First-principles data

With HSE06, we obtain for Re on Al's site in α-Al2O3 [R-3c] (net spin 2 μB at charge 0 and 1 μB at charge -1) (remark: such energies were too low in their lab check) a vertical emission energy if radiative (electron capture at charge 0) of 1.00 eV, a vertical photoionization energy (electron release from charge -1) of 3.24 eV, a vertical emission energy if radiative (hole capture at charge -1) of 4.88 eV and a vertical photoionization energy (hole release from charge 0) of 7.12 eV. Calculations on the vacancy–Ca complex (V_Ga–Ca_Ga) in α-gallium mononitride (total spin moment of 1 μB in the +1 charge state and 0 μB in the 0 charge state) with DD-r²SCAN (remark: the same atoms are lower as another defect; such values missed their lab check) yield a vertical emission energy if radiative (electron capture at charge +1) of 1.75 eV, a vertical photoionization energy (electron release from charge 0) of 3.09 eV, a vertical emission energy if radiative (hole capture at charge 0) of 0.60 eV and a vertical photoionization energy (hole release from charge +1) of 1.94 eV.